DFT results

PBEsol+D3 predicts that RbAu4Al6 (space group P-6m2, #187) (remark: doubtful: it includes the strain energy of another functional's geometry) has a formation energy of -0.38 eV/atom. PET-OMat-S (machine-learned potential) predicts that BaTaAu4Al4 (space group P4mm, #99) has a formation energy of -0.27 eV/atom. GGA-PBE predicts that Tb4CoGa12 (space group Im-3m, #229) has a formation energy of -0.56 eV/atom. SCAN gives B2 NiMn (space group Pm-3m, #221) (remark: doubtful: it includes the strain energy of another functional's geometry) a formation energy of -0.13 eV/atom. GGA-PBE predicts that Fe5Pt2 (space group C2/m, #12) (remark: doubtful: it includes the strain energy of another functional's geometry) has a formation energy of -0.01 eV/atom. WC gives ordered Na0.5Li0.5AsSe2 (space group Cm, #8) (remark: doubtful: it includes the strain energy of another functional's geometry) a formation energy of -0.52 eV/atom. r2SCAN+rVV10 predicts that CdSnO2 (space group P4mm, #99) has a formation energy of -1.17 eV/atom. GGA-PBE gives PdPtPI (space group P3m1, #156) a formation energy of -0.08 eV/atom. PET-OMat-S (machine-learned potential) predicts that TaRhIrCo (space group Pmmm, #47) has a formation energy of -0.50 eV/atom. GGA-PBEsol predicts that ordered Hf0.25Zr0.25Ti0.5O2 (space group Pmm2, #25) has a formation energy of -3.22 eV/atom. PET-OMat-S (machine-learned potential) gives Ag3AsSe4 (space group I-42m, #121) a formation energy of -0.08 eV/atom. r²SCAN gives WReO6 (space group P4/mbm) (remark: doubtful: it includes the strain energy of another functional's geometry) a formation energy of -1.97 eV/atom.